First-principles data

According to r²SCAN+rVV10//rev-vdW-DF2, acac adsorbed on Mo(110) (acac: acetylacetonate) (remark: the same calculation in rev-vdW-DF2 missed its lab check) has a formation energy E_f with respect to gaseous CH₄, H₂O and H₂ of 2.62 eV.
According to HSE06 (relaxed in HSE06), F_O in amorphous In-Ga-Zn-O (In:Ga:Zn = 2:1:1) (O site, original bond lengths 1.87 Å (Ga), 2.05 Å (In), 2.14 Å (In), Fermi energy at the CBM, relative to ½F₂ and ½O₂) (remark: a learned potential made the glass; not checked against measurements; one site in one model; includes a lasting rearrangement of the glass) has a defect formation energy, q = -1 of 0.40 eV.